First-principles data

ωB97X-D3(BJ) run on CH3CH2SH + cyclo-(OSiH2OSiH2OSiH2) → CH3CH2SSiH2OSiH2OSiH2OH transition state (gas phase), singlet path; second reactant: a molecular model of a siloxane ring of three Si; surface modeled: silica finished: interatomic distance R(Si-S) of the incipient bond = 2.41 Å, Mayer's bond order for the nascent silicon-sulfur bond = 0.73
ωB97X-D3(BJ) run on gaseous SiS⁻, doublet, anion of: silicon monosulfide finished: distance between the silicon and sulfur atoms = 2.013 Å
ωB97X-D3(BJ) run on the transition state of the gas-phase reaction CH3CH2SH + SiH(OSiH3)3 → H2 + Si(OSiH3)3(SCH2CH3), singlet path; second reactant: a molecular model of a hydride; surface modeled: silica finished: interatomic distance R(Si-S) of the incipient bond = 2.39 Å, Mayer's bond order for the nascent silicon-sulfur bond = 0.69
ωB97X-D3(BJ) run on CH3CH2SH···Si(OH)(OSiH3)3 reactant complex on the gas-phase pathway to H2O + Si(OSiH3)3(SCH2CH3), singlet; second reactant: a molecular model of a lone silanol; surface modeled: silica finished: separation of the silicon and sulfur atoms between which the reaction forms a bond = 3.90 Å, Si–S Mayer BO (bond made in the reaction) = 0.00